DFT results

| Compound | Space group | System | Theory | Remark | Result |
|---|---|---|---|---|---|
| interstitial O in amorphous InGaZnO4 of low density (5.53 g/cm³) | - | at a site where it rests at charge 0 as a peroxide ion, with O bonded to Ga at 1.86 Å, and O bonded to Zn at 2.12 Å, Zn at 2.14 Å, In at 2.22 Å | HISS | a learned potential made the glass; not checked against measurements, and a related check on crystals missed; one site in one model | (0/2-) CTL below the CBM 1.01 eV; (0/2-) CTL above the VBM 2.55 eV |
| alpha-BeO | - | substitutional Mg on the Be site (MgBe), charge state -2, free-carrier scattering neglected, defect concentration 1 × 10²⁰ cm⁻³ | r2SCAN + T-matrix and Boltzmann transport | this method missed its lab check on dopants that give free carriers | mean phonon-defect scattering rate τ⁻¹ at 3 THz from the mass perturbation V_M alone 0.16 ns⁻¹; mean phonon-defect scattering rate τ⁻¹ at 4 THz from the mass perturbation V_M alone 0.56 ns⁻¹; mean phonon-defect scattering rate τ⁻¹ at 6 THz from the mass perturbation V_M alone 4.3 ns⁻¹; mean phonon-defect scattering rate τ⁻¹ at 8 THz from the mass perturbation V_M alone 27 ns⁻¹; mean phonon-defect scattering rate τ⁻¹ at 12 THz from the mass perturbation V_M alone 46 ns⁻¹; mean phonon-defect scattering rate τ⁻¹ at 16 THz from the mass perturbation V_M alone 71 ns⁻¹ |
| FSG dielectric (SiOF) with [F] = 7 at.% (Si36F8O68) | - | reaction Si-F + H2O → Si-OH + HF of one molecule with one Si-F bond, r(Si–F) = 1.58 Å, one bond selected for low E_TS, attacked Si CN = 1 (F) + 3 (O), leaving F CN = 1 (Si) | r2SCAN+rVV10 | barely checked against measurements; the glass is a bond-switching model; probably about 0.2 eV too low, to judge by coupled cluster on molecules | relative TS energy ΔE_TS (w.r.t. the gas-phase reactant and guest-free glass) 0.62 eV; E_act with respect to the molecule's most favorable state next to the bond 0.38 eV |
| the gas-phase dissociative electron attachment e⁻ + NEt2 → CH3CHNCH2CH3 + H⁻ | - | parent molecule: diethylaminyl radical | CCSD(T)//ωB97X-D3(BJ) | not checked against measurements | thermochemical threshold E_th(0 K) 0.50 eV |
| F-terminated rutile SnO2(110) (terminal fluorine 4.7 nm⁻², bridging fluorine 4.7 nm⁻²) with HF then adsorbed at a coverage of 4.7 nm⁻² | - | reaction HF(g) → HF(surface, split or whole), lateral cell area of 1.29 nm² | rev-vdW-DF2//r2SCAN+rVV10 | not checked against measurements; a rebuilt layer, which a real surface needn't reach; sensitive to the slab's thickness | mean ΔE_rxn from zero up to this coverage -0.47 eV; average reaction energy from 3.1 per nm² to this coverage -0.45 eV |
| the gas-phase dissociative electron attachment e⁻ + MoH2Cl2 → MoH2Cl⁻ + Cl | - | - | B2GP-PLYP-D3(BJ)//ωB97X-D3(BJ) | not checked against measurements | thermochemical threshold E_th(0 K) 2.13 eV |
| amorphous In-Ga-Zn oxide (In:Ga:Zn = 1:1:2) | - | Ga atom (bonded to 5 O; to 4 O without the defect; 2.57 Å from the defect) at interstitial H (charge -1; as a hydroxyl; nearest metals Zn at 2.4 Å, Ga at 2.6 Å, Ga at 2.7 Å, Zn at 3.0 Å and Ga at 3.0 Å) | LAK on r2SCAN geometries | such values missed their lab check; a learned potential made the glass; metals trap two of the electrons, and in HSE06 such forms are almost never as stable as charge +1 | ⁷¹Ga quadrupolar coupling constant C_Q 11.3 MHz |
| wurtzite AlN | - | interstitial Ta (Ta_i) | DD-RSH-CAM | a lower state may be missing; the guest may have taken a host atom's site; spin-orbit coupling matters here, and is left out; less sure for a partly filled d or f shell; an unsure finite-size correction; a charge may not be stable; this method missed its lab check | (5+/4+) CTL above the VBM 2.07 eV; (5+/4+) CTL below the CBM 4.32 eV |
| (-111)-oriented monoclinic HfO2 after surface hydroxylation (2.3 × 10¹⁴ terminal and 2.3 × 10¹⁴ bridging OH groups/cm²) | - | C atom (in C7H9Ru; bonded to H, 2 C and Ru; one of 4 alike) of the adsorbed product of the step O-H* + Ru(EtCp)(dmpd) → O-Ru(EtCp)* + Hdmpd (dmpd = 2,4-dimethylpentadienyl), areal coverage of 0.76 per square nanometer | PBEsol ΔSCF on r2SCAN+rVV10 geometries | not checked against measurements; the product may have lower forms | core-level C 1s binding-energy shift (relative to C bonded to H, 2 C and Ru in gaseous Ru(EtCp)(dmpd), 1.42, 1.43 and 2.20 Å from its heavy neighbours) 0.01 eV |
| H-covered Ge(001)-2×1 | - | reaction H* + H* → H2(g) (recombinative desorption) with one atom from each of two neighbouring top atoms that aren't dimerised (GeH-H and GeH-H), 2.56 nm² cell | rev-vdW-DF2//r2SCAN+rVV10 | r2SCAN+rVV10 missed its lab check on barriers; a lower path may exist | activation energy barrier (E_a) 1.83 eV; backward barrier from the adsorbed products 1.97 eV |
| a-Al2O3-coated a-Si3N4 | - | Al atom (bonded to 4 O at 1.69 to 1.82 Å; 1.2 Å into the amorphous Al2O3 from the interface) in a stack | HSE06 | one small model of the interface | ground-state Al partial charge from intrinsic atomic orbitals 1.37 e |
| tetragonal (P42/nmc) Hf0.5Zr0.5O2 with La on 12.5% of the cation sites and compensating vacancies on 3.12% of the O sites | - | clamped to the polar phase's (001) plane at 0% biaxial strain, in its own lowest orientation, one quasi-random Hf14Zr14La4O62 cell | LDA | not checked against measurements; the tetragonal cell is distorted, and is tetragonal only on average | calculated energy gap (counting any defect levels) 3.81 eV |
| gamma-InSe | R3m | substitutional Sn on the Se site (SnSe), substitutional site 3a, coordination number 3 with In ligands, mean bond length at the site 2.65 Å | r2SCAN+rVV10 | - | unpaired electron count at charge 0 0.0; unpaired electron count at charge -1 1; unpaired electron count at charge -2 0.0; Sn site-projected magnetic moment inside the PAW augmentation sphere, defect charge -1 0.20 μ_B |
| unsupported 8-cation-layer ZrO2 (112) slab cleaved from the tetragonal P42/nmc phase | - | hkl in the 3.6 × 3.6 × 5.2 Å cell setting, 2 H2O/37 Å² adsorbed on each face | one-shot HSE06 on r2SCAN+rVV10 orbitals and geometries | not checked against measurements | E_rel of the parent crystal (reference: bulk monoclinic P21/c) 96.6 meV per cation |
| fluorine-terminated bixbyite-type In2O3(111) with a F surface density of 3.4 nm⁻² | - | reaction In* + 3 F* + 3 Si(CH3)3(OCH3)(g) → In vacancy + In(OCH3)3(g) + 3 SiF(CH3)3(g) at a top In atom (originally bonded to 3 O and 3 F), lateral cell area of 1.78 nm² | ωB97M-V//r2SCAN+rVV10 | r2SCAN+rVV10 missed its lab check on which materials etch | overall reaction energy per atom removed 6.21 eV |
| amorphous indium gallium zinc oxide (In:Ga:Zn = 3:1:2 in atomic ratio) with interstitial hydrogen | - | number of atoms: 168, sample index: 4 | DD-PBE0 + transition-state theory with r2SCAN prefactors | a learned potential made the glass; the activation energy is too high, to judge by measurements | activation energy of the defect diffusion coefficient, charge +1, 100–400 °C 1.20 eV; log D_0 (base 10, D_0 in cm²/s) from the Arrhenius relation D = D_0 exp(-E_a/kT), q = +1, 100 to 400 °C -1.1 |
| Ag_3 cluster adsorbed on Co(0001) | - | lowest-energy structure found, unreacted with the surface | r2SCAN+rVV10 | this method missed its lab check | E_b = [n E_adatom/slab − E_cluster/slab − (n − 1) E_slab]/n 0.13 eV; energy cost of splitting off one atom as an isolated adatom 0.26 eV; excess energy per atom relative to the bulk metal 0.21 eV; mean adsorption energy per atom relative to free atoms (positive = exothermic) 2.96 eV |
| amorphous phase of In-Ga-Zn-O with 10:1:1 cation stoichiometry | - | In atom (bonded to 5 O; 3.42 Å from the defect) at an O vacancy holding one H (charge +1; as H on metal; the missing O was bonded to 4 In; nearest metals In at 2.2 Å, In at 2.2 Å, In at 2.5 Å, In at 3.1 Å and Zn at 3.4 Å) | r²SCAN | such values missed their lab check, which had only other elements; a learned potential made the glass | ¹¹⁵In nuclear quadrupole coupling constant (C_Q) 398 MHz; asymmetry parameter of the nuclear quadrupole interaction 0.23 |
| Ti5Si3 | P63/mcm | interstitial O (O_i), lowest-energy site, O coordinated by 6 Ti | r²SCAN | rough, from a coarse k-mesh | relaxation volume -2.1 Å^3 |
| Al7BN8 | Cm | substitutional Na on the B site (NaB), chemically ordered alloy | DD-RSH-CAM | - | r_min(Na–N), charge state q = -2 2.24 Å; off-center displacement of Na (charge state -2) 0.14 Å |
| a shorted capacitor of polar (Pca21) Hf0.5Zr0.5O2 (001) between Rh(110) electrodes | - | 8 cation planes thick, ordered alloy, fcc Rh strained to fit the film, abrupt single-domain model, polarization counted from cubic fluorite, polarized from bottom to top, with one O vacancy in the outermost layer at the bottom interface, one per 79 Å², neutral cell, planes counted from the interface that the polarization points away from | r2SCAN+rVV10 | not checked against measurements | mean Bader charge per cation in cation plane 1 2.55 e; mean Bader charge per cation in cation plane 2 2.67 e; mean Bader charge per cation in cation plane 3 2.67 e; mean Bader charge per cation in cation plane 4 2.67 e; mean Bader charge per cation in cation plane 5 2.67 e; mean Bader charge per cation in cation plane 6 2.67 e |
| the reaction BHCl2* → BCl2* + H* on Mo(110) | - | - | RPBE//rev-vdW-DF2 | - | activation barrier relative to the adsorbed reactant 0.51 eV; E_a,app (from the gas-phase reactant) -0.92 eV |
| amorphous gallium zinc oxide with an atomic Ga:Zn ratio of 5:1 | - | O vacancy (charge +1; the missing O was bonded to 3 Ga; nearest metals Ga at 1.8 Å, Ga at 1.9 Å, Ga at 2.5 Å, Zn at 3.1 Å and Ga at 3.4 Å) | HSE06 | not checked against measurements; a learned potential made the glass | energy relative to the average of the two neighboring charge states (positive if this form is never stable) 1.25 eV |
| the aqueous cleavage of the B-O bond of [B(OH)F2-OSiH3]⁻ (a cluster model of borosilicate glass) by H3PO4 | - | 3 further explicit waters, etchant at 1 mol/L, dissociative path | ωB97M-V/SMD//B3LYP-D4 | this method missed its lab check; no saddle was found, so a constrained structure stands in for it | electronic energy of the second transition state (formation of the B–O bond) with respect to the isolated reactants 4.2 kJ/mol |